According to ωB97X-D3(BJ), the reactant complex of the gas-phase reaction Ti(N(CH3)2)4 + cyclo[NHSiH2NHSiH2] → Ti(NHSiH2NHSiH2N(CH3)2)(N(CH3)2)3 (singlet; second reactant: a molecular model of a silazane ring of two Si; surface modeled: silicon nitride) has a Si–N distance (bond formed in the reaction) of 1.81 Å and a bond order (Mayer) of the Si–N bond formed on going from reactants to products of 0.84.
According to rev-vdW-DF2, an adsorbed H atom on the Ru(10-11) surface (15.1 H/nm² adlayer (10 per cell), weakest-bound atom in its most stable position, in the presence of the other adatoms) has a H vib. freq. (fixed host, min. of 3 modes) of 720 1/cm, a H local vibrational mode (LVM) frequency, middle of three, host frozen of 808 1/cm and a H vib. freq. (fixed host, max. of 3 modes) of 1194 1/cm.
According to PBEsol on HSE06 geometries, F on O's site next to N on O's site in rutile GeO2 [P42/mnm] (charge +1, spin 1/2, about C2v symmetry) has a net spin magnetization summed over all F sites of 0.00 electrons, a net spin magnetization summed over all Ge sites of -0.02 electrons, a net spin magnetization summed over all N sites of 0.77 electrons and a net spin magnetization summed over all O sites of 0.25 electrons.
At the r²SCAN level, an O atom (bonded to 3 Zn; to 1 In and 3 Zn without the defect; 3.37 Å from the defect) at an O vacancy (charge 0; the missing O was bonded to 1 Ga and 3 Zn; nearest metals Ga at 1.4 Å, Zn at 1.7 Å, Zn at 1.7 Å, Zn at 2.3 Å and Zn at 3.3 Å) in amorphous In-Ga-Zn oxide (In:Ga:Zn = 1:1:2) (remark: not checked against measurements; a learned potential made the glass; with the core hole its sign may differ) shows an initial-state O 1s core-level binding energy shift relative to the O average in the defect-free film of -0.39 eV and an initial-state O 1s core-level shift (CLS) from the same atom's binding energy in the pristine structure of -0.11 eV.
According to HSE06, Hf0.5Zr0.5O2 in the tetragonal P42/nmc structure with Gd replacing 12.5% of the cations and F replacing 6.25% of the anions (fully relaxed, single Hf14Zr14Gd4O60F4 SQS) (remark: not checked against measurements; the tetragonal cell is distorted, and is tetragonal only on average) has a mean optical dielectric constant of 4.40.
According to HSE06, substitutional Ir on the Ti site in rhombohedral PZT 50/50 [No. 160] (remark: spin-orbit coupling matters here, and is left out; less sure for a partly filled d or f shell; a charge may not be stable; an unsure finite-size correction; the host's gap is unsure) has a (+5/+3) charge transition level above the VBM of 0.00 eV and a (+5/+3) charge transition level below the CBM of 3.92 eV.
According to HSE06 ΔSCF on r2SCAN+rVV10 geometries, an N atom (in C9H16HfN2; bonded to 2 C and Hf, and to Hf of the surface; N-C 1.48 Å, N-Hf 2.23 Å, N-surface Hf 2.44 Å) of the adsorbed product of the step O-Hf(C5H5)(NMe2)2* + O → O-Hf(C5H5)(NMe2)(NMeCH2)* + OH (earlier: HfCp(NMe2)3 binds at O-H and loses NMe2 as HNMe2) on hydroxylated (-111) face of monoclinic-phase HfO2 bearing 2.3 terminal and 2.3 bridging OH groups per square nanometer (coverage = 0.76/nm2) (remark: not checked against measurements; the product may have lower forms) has a core-level N 1s binding-energy shift relative to N bonded to 2 C and Hf in gaseous HfCp(NMe2)3, a mean over 3 such atoms of 0.35 eV.
At the LDA level, antipolar orthorhombic (Pbca) ZrO2 with Si on 6.25% of the cation sites and Ti on 6.25% of the cation sites (stress-free, one quasi-random Zr28Si2Ti2O64 cell) (remark: not checked against measurements) shows a min(a_pc, b_pc, c_pc) of 4.939 Å, an intermediate pseudo-cubic cell parameter of 5.015 Å and a longest edge of the pseudocubic cell of 5.157 Å.
According to r2SCAN+rVV10, one triplet O2 molecule in amorphous phase of As2Se3 (most stable site in a single supercell, center 2.81 Å from the nearest unperturbed host atom, shortest guest–host distance d(O–Se) = 3.37 Å, static) (remark: a learned potential made the glass; the search can miss sites where the gas takes an electron or reacts) has a highest harmonic frequency from the guest-only partial Hessian of 1590 1/cm, a 2nd highest harmonic vibrational wavenumber of the guest in the rigid glass of 70 1/cm, a harmonic vibrational frequency of the guest's 3rd highest mode with the glass atoms frozen of 60 1/cm, a rigid-host harmonic frequency ω of guest mode 4 (in descending order of frequency) of 40 1/cm and a rigid-host harmonic frequency ω of guest mode 5 (in descending order of frequency) of 30 1/cm.
At the PBEsol ΔSCF on HSE06 geometries level, a Ga atom (bonded to 3 N at 1.87 to 1.89 Å; 3.2 Å from the defect's centre; 1.1 Å into the GaN from the interface at the Ga face (0001) of GaN) at an O vacancy with added H (charge +1; 0.9 Å into the amorphous SiO2 from the interface at the Ga face (0001) of GaN) in a stack of SiO2 on the polar faces of GaN (remark: atoms' shifts narrowly missed their lab check; one small model of the interface) shows a Ga 2p binding energy shift with respect to the same atom without the defect of 0.68 eV, a Ga 2p core-level shift in the initial-state approximation, with respect to the same atom in the absence of the defect of 0.85 eV and a screening part of the defect-induced Ga 2p core-level shift (same atom, with vs. without the defect) of -0.17 eV.
According to HSE06, substitutional Pt in cubic carbon [No. 227] (charge -2, spin 1, about C3v symmetry, nucleus: C with 4 C at 1.54 to 1.56 Å, 2.98 Å from the atom with the most spin, mean of 3 alike) (remark: the ground state is unsure) has a smallest-magnitude principal component of the carbon-13 HFC tensor of 5.15 MHz, a ¹³C hyperfine tensor eigenvalue with the second-largest absolute value of 6.44 MHz, a largest-magnitude principal value of the ¹³C hyperfine tensor of 6.72 MHz and a core-polarization contribution to the ¹³C isotropic hyperfine coupling constant of -0.84 MHz.
At the HSE06 on r2SCAN geometries level, an O atom (bonded to 1 In and 2 Ga; 3.50 Å from the defect) at interstitial H (charge -1; as a hydroxyl; nearest metals Ga at 2.2 Å, Ga at 2.4 Å, In at 2.7 Å, In at 3.0 Å and Ga at 3.2 Å) in amorphous oxide of In and Ga in the atomic ratio 1:5 (remark: such values missed their lab check; a learned potential made the glass; metals trap two of the electrons, and in HSE06 such forms are almost never as stable as charge +1; includes a lasting rearrangement of the glass) shows a ¹⁷O C_Q of 4.30 MHz.
At the binary-encounter-Bethe (BEB) theory on Hartree-Fock orbitals with an ωB97M-V threshold level, gaseous VCl3(NHtBu) (name: (tert-butylamido)trichlorovanadium) (remark: not checked against measurements; its ionization threshold is unsure) shows a ⟨σ_ion v⟩ for Maxwellian electrons at kT_e = 2 eV of 3.7e-16 m³/s, a ⟨σ_ion v⟩ for Maxwellian electrons at kT_e = 3 eV of 3.5e-15 m³/s, a ⟨σ_ion v⟩ for Maxwellian electrons at kT_e = 5 eV of 2.6e-14 m³/s and a ⟨σ_ion v⟩ for Maxwellian electrons at kT_e = 10 eV of 1.5e-13 m³/s.
At the r²SCAN level, an O atom (neighbours Ga at 1.91 Å (which has 5 O), Zn at 2.01 Å (5 O), Zn at 2.06 Å (4 O), Zn at 2.07 Å (4 O); 2.72 Å from the defect) at an O vacancy (charge 0; the missing O was bonded to 2 Ga and 1 Zn; nearest metals Ga at 1.5 Å, Ga at 1.6 Å, Zn at 2.3 Å, Zn at 3.3 Å and Ga at 3.6 Å) in amorphous Ga-Zn oxide (Ga:Zn = 1:1) (remark: such values missed their lab check; a learned potential made the glass) shows a ¹⁷O C_Q of -2.32 MHz and an electric field gradient asymmetry parameter of 0.67.
According to PBEsol ΔSCF on r2SCAN+rVV10 geometries, a C atom (bonded to 2 H, O and C; C-O 1.40 Å, C-C 1.52 Å) of intact adsorbed Ti(OEt)4 on hydroxyl-covered (0001) face of alpha-Al2O3 bearing 15.3 bridged OH groups per square nanometre (coverage = 0.73/nm2) (remark: its lab check passed, but had no case like this) has an E_B(C 1s) (adsorbate-free surface E_vac = 0, calibrated to one experimental line) of 291.60 eV.
According to HSE06, a H–N defect pair (H(i)–N(As)) in gallium(III) arsenide (μ_tot(q = +1) = 0 μB, μ_tot(q = 0) = 1 μB) (remark: such barriers missed their lab check, and real ones can be far lower) has an E_b,n (classical, CC diagram, q = +1 before capture) of 0.00 eV, an electron capture barrier from Marcus theory (initial charge state +1) of 0.00 eV, a classical hole capture barrier at charge 0 from the configuration coordinate diagram of 0.26 eV and an activation barrier for capture of a hole at charge 0, Marcus model of 0.24 eV.
At the ωB97M-V/SMD//B3LYP-D4 level, the Si-N cleavage reaction in the SiN_x wet etch by aqueous HF (model cluster SiF3-N(SiH3)2) (cluster-continuum, 1 added explicit waters, etchant at 1 M, addition–elimination via an adduct) (remark: this method missed its lab check; no saddle was found, so a constrained structure stands in for it) shows a G_rel of the 4th TS (Si–N bond-breaking step, 25 °C, separated reactants as reference) of -0.2 kJ/mol.
At the r2SCAN+rVV10//rev-vdW-DF2 level, Si2H6 on the hfac-covered Rh(111) surface (1.3 hfac nm⁻²) (1.57 nm² cell, hfac: hexafluoroacetylacetonate) (remark: the same calculation in rev-vdW-DF2 missed its lab check on clean surfaces; it may split as it lands; the slab's lower magnetic state isn't used) shows an adsorption energy, with more negative values meaning stronger binding of -0.26 eV.
At the r²SCAN level, the bcc W Σ3 (112)[1-10] coherent twin boundary with Al at the boundary (substitutional at W site, 1.36 solute atoms/nm²) shows a nearest-neighbour Al–W spacing (minimum) of 2.71 Å, a Bader charge q_B of the Al impurity of 1.55 e and a grain boundary expansion relative to the clean boundary, measured along the boundary normal of -0.02 Å.
According to RPBE on rescaled r2SCAN geometries, a freestanding (100) thin film (t = 0.8 nm) of tetragonal copper dialuminide [No. 140] (atomic layers: 8, termination: Al on both faces, as-cut spacing to next Al layer: 1.09 Å, adsorbate: ordered H on top face, coverage: 3.5 atoms/nm²) (remark: not checked against measurements) has an adsorption energy per H atom relative to ½ H2 (negative = bound, no ZPE) of 0.08 eV.
According to RPBE molecular dynamics, one impact of a neutral 15 eV Ar atom on initially bare Si(100), with buckled dimers (p(2×2)), after adding 13.5 F per nm² (incident along the normal, aimed at a point 0.1 Å from the highest atom, which is F, on a line that passes 0.10 Å from F 1.0 Å above the top and 1.01 Å from Si 0.2 Å below the top, slab at 0 K) (remark: not checked against measurements; one trajectory, not a mean) has a final translational energy E_f of scattered Ar of 1.12 eV and an Ar energy retention on reflection of 7.5 %.
At the r²SCAN level, diffusion of the pair of substitutional Mn and a vacancy on Al sites in bulk CsCl-type IrAl (remark: not checked against measurements) shows a migration energy barrier of 3.12 eV.
According to LAK + Landauer transport, W at the Σ7 (321) symmetric tilt boundary with a [-111] tilt axis in fcc iridium (substitutional at Ir site, 3.62 solute atoms/nm²) (remark: the same calculation in r2SCAN missed its lab check on pure metals' clean boundaries; the solute hardly binds there; the solute's site lies off the boundary plane; may not be converged) has an added area-specific resistance vs. the undoped boundary of 0.21 fΩ m², an area-normalized resistance of 1.03 fΩ m², a mean probability of electron backscattering at the interface of 67.0 % and a Landauer G/A of 0.6525 ×10¹⁵ S/m².
According to HSE06, Y on Zr's site next to a vacancy of O in HfZrO4 [Pc] (polar orthorhombic phase, Hf and Zr in alternate (001) planes, charge +2, spin 1/2, on the O site with 1 Hf and 2 Zr at a mean 2.11 Å, about C1 symmetry, nucleus: O with 2 Hf at 2.11 to 2.14 Å, 1 O at 2.30 Å and 1 Y at 2.35 Å, with the most spin) has a smallest-magnitude principal value of the ¹⁷O hyperfine tensor of 31.6 MHz, a ¹⁷O principal hyperfine coupling constant (middle by magnitude) of 33.0 MHz, a principal component of A(¹⁷O) with the largest absolute value of -237 MHz and a core contribution to the ¹⁷O Fermi contact term of 76.9 MHz.